Computed values

With optB88-vdW//rev-vdW-DF2, we obtain for the step from cyclo[C(CH3)(O)CHCCHCH]* and O* (initial state) to cyclo[C(CH3)(O)CHCCCH]* and OH* (final state) on the Rh(100) facet (remark: not checked against measurements) a ΔE_rxn (species adsorbed separately) of 0.09 eV.